First-principles data

When BaPdRuGe2 [I-4m2] is calculated with rMS-RPBEl, the density of states within about 0.4 eV of the Fermi level is 0.352 states/eV per atom. We ran DFT (r2SCAN) on Ta2Nb2FePt [Cmme] (1 + 1 superlattice) and found that its density of states within about 0.4 eV of the Fermi level is 0.903 states/eV per atom. We ran DFT (PBEsol) on In4P2AsSb [I-4] and found that its volume is 28.2 Å³/atom. We ran SG4 on Pd2AlCu [Pmmm] (3/3 superlattice) and found that its volume is 13.5 Å³/atom. When ZrTiGe2O8 [P2/c] (2/2 superlattice) is calculated with hybrid DFT (HSE06), the volume is 11.0 Å³/atom. When TiRhCu4 [F-43m] is calculated with r2SCAN+rVV10, the volume is 12.4 Å³/atom. When RhAuCd2In2 [P4mm] (1/1 superlattice) is calculated with DFT (LDA) (remark: doubtful: it includes the strain energy of another functional's geometry), the formation energy is -0.15 eV/atom. We ran hybrid DFT (HSE06) on Y3PSb2 [I4/mmm] and found that its formation energy is -1.50 eV/atom. When W2SiGe3 [Amm2] is calculated with DFT (PBEsol), the bulk modulus is 201 GPa. We ran DFT (PBEsol) on CaNi2GeSi [P4/nmm] and found that its volume is 15.3 Å³/atom. We ran DFT (PBEsol) on V2CrAl [P42/mmc] and found that its formation energy is -0.11 eV/atom. When TiCu3 [Pmmn] is calculated with PBEsol+DMFT, the largest lasting moment of a d shell in the paramagnet is 0.227 μB, the largest instantaneous moment of a d shell is 1.688 μB and the mass enhancement of the quasiparticles is 1.174.